compound  space group  case  functional  result
copper germanate (CuGeO3)  R-3  (11-20) face, top layer O, then O and Ge  r2SCAN meta-GGA  surface relaxation Δz of the outer O atoms (relative to the slab center, outward positive) 0.06 angstrom
AgAl5Se8 (101)  P-42m  top layer Se, then Se and 2 Al  r2SCAN+rVV10  surface relaxation Δz of the outer Se atoms (relative to the slab center, outward positive) 0.35 angstrom
Ge2Se3  R-3m  (0001) surface, ending in Se over Ge  r2SCAN+rVV10  surface relaxation Δz of the outer Se atoms (relative to the slab center, outward positive) 0.01 angstrom
ZrCuGa (10-12)  P6_3/mmc  top layer CuGa, then 2 Zr  r2SCAN meta-GGA  surface relaxation Δz of the outer Cu atoms (relative to the slab center, outward positive) -0.43 angstrom; surface relaxation Δz of the outer Ga atoms (relative to the slab center, outward positive) -0.21 angstrom
K3BS3 (10-1)  P2_1/c  top layer K, then KS  r2SCAN+rVV10  surface relaxation Δz of the outer K atoms (relative to the slab center, outward positive) -0.10 angstrom
Ca5Ga3 (110)  I4/mcm  top layer a half-occupied layer of Ca2Ga2, then 2 Ca  r2SCAN meta-GGA  surface relaxation Δz of the outer Ca atoms (relative to the slab center, outward positive) 0.03 angstrom; surface relaxation Δz of the outer Ga atoms (relative to the slab center, outward positive) -0.45 angstrom
Sc2Cr4Si5 (101)  Ibam  top layer Si, then Sc  r2SCAN meta-GGA  surface relaxation Δz of the outer Si atoms (relative to the slab center, outward positive) -0.12 angstrom
Sn2(BF4)F3  Pnma  (001) surface, ending in Sn over F  r2SCAN+rVV10  surface relaxation Δz of the outer Sn atoms (relative to the slab center, outward positive) -0.09 angstrom
CsCl-type cesium iodide (100)  -  top layer a half-occupied layer of Cs, then I  r2SCAN+rVV10  surface relaxation Δz of the outer Cs atoms (relative to the slab center, outward positive) -0.47 angstrom
SrCaCrF7 (100)  Pnma  top layer F, then CaF4  r2SCAN+U  surface relaxation Δz of the outer F atoms (relative to the slab center, outward positive) -0.10 angstrom
Zr8C3N2  C2/m  (001) surface, ending in half a plane of C over 4 Zr  r2SCAN meta-GGA  surface relaxation Δz of the outer C atoms (relative to the slab center, outward positive) -0.28 angstrom
Ca2ZnSi3 (111)  Fmmm  top layer ZnSi, then 2 Ca  r2SCAN meta-GGA  surface relaxation Δz of the outer Si atoms (relative to the slab center, outward positive) -0.04 angstrom; surface relaxation Δz of the outer Zn atoms (relative to the slab center, outward positive) -0.07 angstrom
Sc2Rh5AlB2 (110)  P4/mbm  top layer a half-occupied layer of Al, then ScRh2  r2SCAN meta-GGA  surface relaxation Δz of the outer Al atoms (relative to the slab center, outward positive) -0.22 angstrom
magnesium dimolybdate (MgMo2O7)  P2_1/c  (100) face, top layer O, then O and Mo  r2SCAN meta-GGA  surface relaxation Δz of the outer O atoms (relative to the slab center, outward positive) -0.25 angstrom
CoC8O4F4·4H2O (101)  P-1  top layer H (out of OH), then O (out of OH) and H  r2SCAN+U+rVV10  surface relaxation Δz of the outer H atoms (relative to the slab center, outward positive) -0.12 angstrom
cuprous oxide (Cu2O)  P2_1/m  (100) face, top layer a half-occupied layer of Cu, then O  r2SCAN meta-GGA  surface relaxation Δz of the outer Cu atoms (relative to the slab center, outward positive) -0.95 angstrom